First-principles data

the O_Ni substitutional defect 0.7 Å beneath the Ni-terminated (100) surface of δ-Ni2Si (axes b < a < c, O relaxes off the site) was studied in r2SCAN+rVV10 on rescaled rev-vdW-DF2 geometries (remark: the same calculation in rev-vdW-DF2 missed its lab check on pure metals), where its impurity segregation energy, E(this site) − E(same site type 3.8 Å deep) equals -1.90 eV.
fcc Cu symmetric tilt Σ5 (310)/[001] GB with Pb solute (one solute atom per 0.81 nm²) was studied in DFT-PBEsol (remark: only its sign in r2SCAN was checked against measurements), where its Rice-Wang embrittlement energy per solute atom, signed negative for embrittlers and positive for cohesion enhancers, solute not redistributed after cleavage equals -0.91 eV.
the dissociation of adsorbed CH3NH into adsorbed CH3 and adsorbed NH on the Ru/Si-terminated (110) surface of CsCl-type RuSi was studied in RPBE//rev-vdW-DF2 (remark: not checked against measurements), where its ΔE_r (each adsorbed species calculated separately) equals 0.18 eV.
the gas-phase reaction of Rh(CH2CHCH2)(CO)2 with HCl giving the oxidative-addition product RhH(CH2CHCH2)Cl(CO)2 was studied in transition-state theory with Eckart tunneling on r2SCAN-D4//ωB97X-D3(BJ) (remark: the same calculation in ωB97M-V missed its lab check on rates; may be far slower at low pressure), where its log10 rate constant (cm3 molecule-1 s-1, 100 °C, high-P limit) equals -18.4, its log10 rate constant (cm3 molecule-1 s-1, 200 °C, high-P limit) equals -17.3, its log10 rate constant (cm3 molecule-1 s-1, 300 °C, high-P limit) equals -16.5 and its log10 rate constant (cm3 molecule-1 s-1, 400 °C, high-P limit) equals -16.0.
Cu on C's site in C in Fd-3m (net spin 3 μB at charge 0 and 2 μB at charge -1) was studied in DD-r2SCAN (remark: such values missed their lab check), where its vertical optical emission energy, conduction band to defect, charge 0 before capture equals 2.54 eV, its E_opt (vertical), electron photoionization to the conduction band from charge -1 equals 2.92 eV, its vertical emission energy for radiative capture of a hole by the defect in charge state -1 equals 2.67 eV and its vertical photoionization energy for hole emission from charge state 0 equals 3.04 eV.
A surface O atom (bonded to 2 Hf, and to Mo of the adsorbate; 0.2 Å above the adsorbate-free surface's top heavy atom) beside reacted MoF6 (split into F5Mo (on Hf and O) and F (on Hf)) on clean monoclinic HfO2(-111) surface (coverage 0.76 per nm²) was studied in PBEsol ΔSCF on r2SCAN+rVV10 geometries (remark: its lab check passed, but had no case like this; other products may be lower; less sure, as electrons probably drifted into a level that the hole pulls down), where its O 1s XPS binding energy referred to the vacuum level of the surface before adsorption and calibrated to a single measured peak equals 537.15 eV and its O 1s BE shift from the substrate signal equals 1.50 eV.
Within r2SCAN+rVV10, P42/nmc tetragonal ZrO2, Mg on 6.25% of cation sites, compensating O vacancies on 3.12% of O sites (clamped to the polar phase's (111) plane at +2% biaxial strain, in its own lowest orientation, one quasi-random Zr30Mg2O62 cell) (remark: the tetragonal cell is distorted, and is tetragonal only on average) is found to have an effective number of nearest neighbors of Mg of 4.7, a mean bond length of magnesium atoms of 2.050 Å, an effective number of nearest neighbors of Zr of 6.6, a mean bond length of zirconium atoms of 2.153 Å, an effective number of nearest neighbors of O of 3.4 and a mean bond length of oxygen atoms of 2.151 Å.
Within r2SCAN ΔSCF, the V_Zr-W_Hf complex in ordered Hf0.5Zr0.5O2 in Pc, monoclinic (polar orthorhombic phase, Hf and Zr in alternate (001) planes, charge -2, atom: O with 1 W at 1.78 Å and 1 Zr at 2.25 Å, 1.8 Å from the defect) (remark: such values missed their lab check) is found to have an O 1s XPS chemical shift vs. the equivalent site in the defect-free crystal of 0.45 eV, an O 1s XPS chemical shift vs. the mean of all oxygen sites in the defect-free crystal of 0.23 eV, an initial-state component of the oxygen 1s XPS chemical shift, referenced to the same crystallographic site in the defect-free host of 0.86 eV and a final-state contribution to the O 1s core-level shift relative to the same site in the perfect crystal of -0.41 eV.
The reaction O-H* + O-Hf(NEtMe)3* → (O)2Hf(NEtMe)2* + HNEtMe (later ligand exchange; following O-H* + Hf(NEtMe)4 → O-Hf(NEtMe)3* + HNEtMe; the grafted Hf is bonded to one O of the surface) on OH-terminated amorphous SiO2 (4.1 OH/nm²) (1.45 nm² cell) was studied in ωB97M-V//r2SCAN+rVV10 (remark: not checked against measurements; may be largely strain; one patch of a glass that a learned potential made), where its reaction energy to the separated products equals -0.07 eV, its ΔE_rxn (adsorbed products, before desorption) equals -0.76 eV and its desorption energy E_des (gaseous product) equals 0.69 eV.
SrZrO3 perovskite ((110) film at -2% biaxial strain, space group Pnma, pseudocubic axes a ≤ b) was studied in PBEsol on r2SCAN+rVV10 geometries (remark: this method missed its lab check), where its ion-clamped dielectric constant in the a direction equals 4.68, its b-axis optical permittivity equals 4.68 and its optical permittivity ε_∞ along c equals 4.64.
Within LAK on r2SCAN geometries, an In atom (bonded to 5 O; 3.77 Å from the defect) at an O vacancy holding two H (charge 0; as two H on metals; the missing O was bonded to 3 In; nearest metals In at 1.9 Å, In at 2.2 Å, In at 2.3 Å, Zn at 2.9 Å and Zn at 3.2 Å) in amorphous In-Ga-Zn-O (In:Ga:Zn = 4:2:3) (remark: such values missed their lab check, which had only other elements; a learned potential made the glass) is found to have a ¹¹⁵In quadrupolar coupling constant C_Q of -225 MHz.
The reaction Si-O + H2 → Si-H + H-O of one molecule with one Si-O bond in FSG dielectric (SiOF) with [F] = 7 at.% (Si36F8O68) (at one 1.62 Å bond picked for a low transition state, with the attacked Si bonded to 1 F and 3 O, and the leaving O to 2 Si at an angle of 135° to the bond) was studied in rev-vdW-DF2 on r2SCAN+rVV10 geometries (remark: the same calculation in r2SCAN+rVV10 missed its lab check on reaction energies; the glass is a bond-switching model), where its ΔE_rxn (vs. free molecule + empty glass, negative = favourable) equals 0.75 eV.
MoO2Cl2 adsorbed on a full inhibitor layer of acetylacetone (enol) (bound by Hacac → C5H7O2* + ½ H2; 2.7 per nm²) on bare W(110) slab (1.48 nm² cell) was studied in rev-vdW-DF2//r2SCAN+rVV10 (remark: not checked against measurements; it binds more strongly between the inhibitors), where its energy change on adsorption of the intact molecule (negative if bound) equals -0.52 eV.
Within HSE06-D3(BJ)//r2SCAN+rVV10, the etch step (*N)2SiF2 + HF(g) → (*N)SiF3 + *NH (HF breaking the Si-N back bond; once the site has reacted with 1 HF; the site also has a dative bond to *NH2) on β-Si3N4(0001) with F and NH coverages of 6.0 and 6.0 nm⁻² (1.50 nm² cell) (remark: r2SCAN+rVV10 missed its lab check on barriers) is found to have a saddle-point energy relative to the separated-reactant asymptote of 0.73 eV.
Within DFT-PBEsol, Sb_4 cluster supported on a WSe2 monolayer (lowest form found, unreacted with the surface) (remark: the same calculation in r2SCAN+rVV10 missed its lab check) is found to have a binding energy per atom relative to isolated adatoms (positive = bound) of 2.45 eV, an energy required to detach a single atom from the cluster onto the bare surface as an isolated adatom of 3.99 eV, an E_bind per atom, free-atom reference (positive = stable) of 2.69 eV and an energy cost of dividing into two surface-bound clusters with 2 and 2 atoms of 3.40 eV.
Within r2SCAN+rVV10, MeOH adsorbed on bare hexagonal La2O3(0001) (coverage 0.83 per nm², intact) (remark: at best metastable, as a reacted form is lower in r2SCAN+rVV10) is found to have a deformation energy of the surface of 0.09 eV, an E_def(adsorbate) of 0.06 eV, an E_int between the deformed adsorbate and surface of -0.95 eV, a non-local van der Waals contribution to the adsorption energy of -0.17 eV, a ZPE change on adsorption of 0.04 eV and a top harmonic vibrational wavenumber of the adsorbate of 3107 cm-1.
The band of the bend of OH bonded to two Al (mixed with the symmetric N-C stretch of CH3 bonded to N; rock of CH3 bonded to N; the higher in wavenumber of 2 such; 2 modes per cell) at the reacting site after the step O-H* + SiMe2(NMe2)2 → O-SiMe2(NMe2)* + HNMe2 on (0001)-oriented α-Al2O3 with a hydroxylated surface (15.3 bridging OH sites/nm²) (1.4 nm² cell) was studied in r2SCAN+rVV10 (remark: the product may have lower forms), where its fraction of the band's vibrational character from the assigned motion equals 49 %.
The reaction Zr(NMe2)4 → C8H23N4Zr* + H* (by C-H scission, on the surface's metal atoms; Zr(NMe2)4 = tetrakis(dimethylamido)zirconium) at a full inhibitor layer of aniline (bound by aniline → C6H6N* + ½ H2; 4.5 per nm²) on pristine (100) surface of TiN (1.78 nm² cell) was studied in rev-vdW-DF2//r2SCAN+rVV10 (remark: not checked against measurements; a higher saddle may lie on the way; an unconfirmed saddle), where its ΔE‡ relative to the separated reactants equals 2.59 eV and its TS energy on the inhibited surface relative to that on the uninhibited surface, each at its best site equals 4.31 eV.
the dissociation of adsorbed CH3NH2 into adsorbed CH3NH and H on Ru(0001) was studied in harmonic transition-state theory on r2SCAN+rVV10//rev-vdW-DF2 (remark: the same calculation in rev-vdW-DF2 missed its lab check on barriers), where its log10 of the forward rate coefficient in s⁻¹ at 200 °C equals 1.7, its log10 of the forward rate coefficient in s⁻¹ at 300 °C equals 3.7, its log10 of the forward rate coefficient in s⁻¹ at 400 °C equals 5.0, its log10 of the reverse rate constant in s⁻¹ at 300 °C, per site at unit coverages equals 0.6 and its base-10 logarithm of the reactive sticking coefficient at 300 °C equals -0.4.
Within HSE06-D3(BJ)//r2SCAN+rVV10 with a ωB97M-V cluster correction, the reaction H* + H* → H2(g) (recombinative desorption) with one atom from each of two neighbouring top atoms that aren't dimerised (GeH-H and GeH-H) on H-covered Si(001)-2×1, with its top layer of Ge (2.36 nm² cell) (remark: not checked against measurements) is found to have a reaction energy to the separated products of 0.01 eV, a ΔE_rxn (adsorbed products, before desorption) of -0.04 eV and a desorption energy E_des (gaseous product) of 0.05 eV.
Within r2SCAN+rVV10//rev-vdW-DF2, the dissociation of adsorbed CHCHC into adsorbed CCHC and H on Ni(111) (remark: not checked against measurements) is found to have a ΔE_r (each adsorbed species calculated separately) of 0.15 eV.
Within DFT (LDA), tetragonal (P42/nmc) ZrO2 with Bi on 12.5% of the cation sites and compensating vacancies on 3.12% of the O sites (stress-free, one quasi-random Zr28Bi4O62 cell) (remark: the same calculation in r2SCAN+rVV10 missed its lab check) is found to have an energy referenced to the polar Pca21 structure of -41.6 meV per formula unit.
HfCo2Si2 in I4/mmm, tetragonal (r2SCAN structure) was studied in DFT (r2SCAN), where its resistivity–mean free path product for transport along a, constant-λ approximation equals 17.0 ×10⁻¹⁶ Ω m², its (ρ₀λ)_c, constant mean free path equals 8.49 ×10⁻¹⁶ Ω m² and its ρ×λ figure of merit (constant mean free path, from the isotropic average of the conductivity tensor) equals 12.7 ×10⁻¹⁶ Ω m².
The reaction Al-O + NH3 → Al-NH2 + H-O of one molecule with one Al-O bond in amorphous HfAl2O5 (at one 1.79 Å bond picked as typical, with the attacked Al bonded to 4 O, and the leaving O to 1 Al and 2 Hf at angles of 120° and 128° to the bond) was studied in r2SCAN+rVV10 (remark: a learned potential made the glass; other bonds change too; the attacked bond doesn't fully break), where its ZPVE contribution to the reaction energy ΔE_r (w.r.t. the gas-phase reactant and guest-free glass) equals 0.14 eV.